Formula & Symmetry & System & Functional & Result \\
\hline
RhTe & P4/nmm & - & r2SCAN meta-GGA & hyperbolic bandwidth 0.00 eV; C* 3; L* colour parameter 75; redness (a*) 3; color coordinate b* 1; minimum principal-axis plasma energy ħω_p,min 3.11 eV \\
LiCu2Mn6Te9 & Cm & - & DFT (PBEsol) & computed bandgap energy 0.00 eV \\
BiAl4Sn3P4S20Br & P1 & - & HSE06 hybrid DFT & computed bandgap energy 1.95 eV \\
Sr$_{3}$PbSeS$_{3}$ & P4/mmm & - & G0W0 from r²SCAN, with spin-orbit coupling where it matters, at 300 K & m*$_{DOS}$ (holes, G0W0) 0.76 m_e \\
D0a Cu$_{3}$Al & - & - & r2SCAN meta-GGA & volume per atom 12.0 Å³/atom \\
Be$_{2}$SnGeP$_{4}$ & P222$_{1}$ & - & Boltzmann equation in r²SCAN & wave-like tunneling fraction of the lattice thermal conductivity at 300 K from the Boltzmann transport equation with r2SCAN 0.47 %; anisotropy factor κ$_{lat}$(max)/κ$_{lat}$(min) at T = 300 K from the BTE with the r2SCAN meta-GGA 1.18; minimum principal component of κ$_{ph}$(300 K) from the BTE at the r²SCAN level 31.85 W/(m·K); mean relative spectral width of the phonon modes at 300 K from Boltzmann transport theory at the r²SCAN level 0.25 %; directionally averaged lattice contribution to the thermal conductivity at 300 K (DFT, r2SCAN) 35.4 W/(m·K) \\
Hf$_{2}$Ti$_{3}$GeO$_{12}$ & P-1 & temperature: 300 & HSE06 hybrid DFT & κ$_{L}$,c (300 K, BTE, HSE06) 2.44 W/(m·K) \\
CaScTe2 & R-3m & - & r2SCAN meta-GGA & compression modulus 52 GPa \\